Computed values

DFT-r2SCAN gives a Zn atom (bonded to 4 O; 3.66 Å from the defect) at an O vacancy (charge 0; the missing O was bonded to 2 Ga and 1 Zn; nearest metals In at 2.1 Å, Zn at 2.1 Å, Ga at 2.2 Å, Ga at 2.9 Å and In at 3.2 Å) in InGaZnO4 in the amorphous phase (remark: not checked against measurements; a learned potential made the glass; with the core hole its sign may differ) an initial-state contribution to the Zn 1s binding energy shift from the average over Zn atoms in the defect-free film of 0.54 eV and a Zn 1s BE shift (initial state only, same atom, defective minus pristine) of -0.01 eV.